Computed values

SrCaIr<sub>4</sub>In<sub>4</sub> (space group Cmmm, #65); PET-OMAD-S (machine-learned potential); bulk modulus: 107 GPa
Zr<sub>2</sub>ZnAl (0 1 0) (space group Amm2, #38), t<sub>film</sub> = 8.4 Å; MACE-MPA-0 (machine-learned potential); surface energy σ: 1.60 J m⁻²
Rh<sub>3</sub>CuAl<sub>4</sub> (space group Pmmm, #47), Li replacing Cu, on 1 of 4 sublattice sites; DFT-PBEsol; average DOS within approximately ±0.4 eV of the Fermi level: 0.351 states/eV per atom
Cr3Si-type Nb<sub>3</sub>Al, Pb replacing Al, on 1 of 8 sublattice sites; DFT-PBEsol; average DOS within approximately ±0.4 eV of the Fermi level: 1.216 states/eV per atom
Ti2CoNi2Si4 (space group P3m1), neutral Ni vacancy (next to 5 Si and 3 Ti), 36-atom cell; hybrid DFT (HSE06); average DOS within approximately ±0.4 eV of the Fermi level: 0.252 states/eV per atom
CaPdSn (space group P31m, #157); DFT-PBEsol; average DOS within approximately ±0.4 eV of the Fermi level: 0.487 states/eV per atom
Yb<sub>3</sub>Pt<sub>4</sub> (space group R-3, #148), neutral vacancy on the Pt sublattice (site 2 of 3), periodic cell with 28 atoms; AM05; average DOS within approximately ±0.4 eV of the Fermi level: 0.477 states/eV per atom
Ca<sub>2</sub>SnS<sub>4</sub> (space group Pbam, #55); HISS; calculated maximum bandgap in the neighbourhood of the Fermi energy: 2.042 eV; calculated HOMO-LUMO energy gap ΔE<sub>HL</sub>: 2.042 eV [measured: Ca2SnS4 (orthorhombic): band gap 2.32 eV]
EuRhSi<sub>3</sub> (1 0 0) (space group I4mm, #107), t<sub>film</sub> = 8.3 Å; DFT (r2SCAN); workfunction: 4.03 eV
Cu<sub>2</sub>Al (0 0 1) (space group Cmcm, #63), t<sub>film</sub> = 10.6 Å; mBEEF; average DOS within approximately ±0.2 eV of the Fermi level: 0.269 states/eV per atom
Rh<sub>3</sub>Ga<sub>5</sub> (space group P-1, #2), Cd replacing Ga (site 3 of 5), on 1 of 20 sublattice sites; r2SCAN+SOC; average DOS within approximately ±0.4 eV of the Fermi level: 0.249 states/eV per atom
Zr2V3Pt (space group P63/mmc), neutral V-on-Zr antisite, 36-atom cell, from the pure elements; BEEF-vdW (remark: doubtful: it includes the strain energy of another functional's geometry); energy of formation: 1.01 eV
Zr3CoAl3Sn2 (space group P31m), neutral Al vacancy, 27-atom cell, from the pure elements; DFT (r2SCAN); energy of formation: 2.02 eV
Au<sub>5</sub>Ag<sub>5</sub>Sn<sub>2</sub> (space group C2/m, #12), Pd replacing Au (next to 7 Ag, 3 Au and 2 Sn), on 1 of 15 sublattice sites; DFT (LDA) (remark: doubtful: it includes the strain energy of another functional's geometry); substitution energy: -0.42 eV
SrPdTe (11-20) (space group P-6m2, #187), t<sub>film</sub> = 4.6 Å; DFT (r2SCAN); average nearest-neighbor distance ⟨d<sub>NN</sub>⟩: 2.723 Å; geometric slab thickness excluding atomic radii: 2.951 Å; shortest interatomic distance: 2.610 Å
Sc<sub>3</sub>Te<sub>4</sub> (space group Cmmm, #65), Cl replacing Te (5-fold site), on 1 of 16 sublattice sites; DFT (r2SCAN); substitution energy: -0.13 eV
Zr2AuGe2 (space group P4/mbm), Sc substituting for Zr, 1 in 12; DFT-PBEsol; substitution energy: -0.38 eV
RuCoSi<sub>2</sub> (space group P2<sub>1</sub>, #4); DFT-PBEsol; magnetic moment: 0.18 μB/atom
GeAs<sub>2</sub>, neutral Ge-on-As antisite (site 4 of 4) in a sheet, periodic cell with 48 atoms; DFT (r2SCAN); total spin magnetic moment of the cell: 1 Bohr magnetons; largest atomic spin magnetic moment: 0.261 Bohr magnetons
SiGeO<sub>4</sub> (space group C2, #5); DFT-PBEsol; electron effective mass m*: 0.51 m₀
Cd2Al7GeAs8S2 (space group R3m), middle pair; TM (remark: doubtful: it includes the strain energy of another functional's geometry); pairwise interaction energy ΔE<sub>int</sub> (positive = repulsive): 0.037 eV
CoPt<sub>3</sub> (11-20) (space group R-3m, #166), t<sub>film</sub> = 6.8 Å; DFT-PBEsol; surface energy σ: 2.38 J m⁻²
ZrAg<sub>2</sub> (1 0 0) (space group I4/mmm, #139), t<sub>film</sub> = 5.3 Å; DFT (r2SCAN); workfunction: 3.98 eV
InGa<sub>3</sub>PAs<sub>3</sub> (space group R3m, #160); HSEsol+SOC; calculated E<sub>g</sub>: 0.62 eV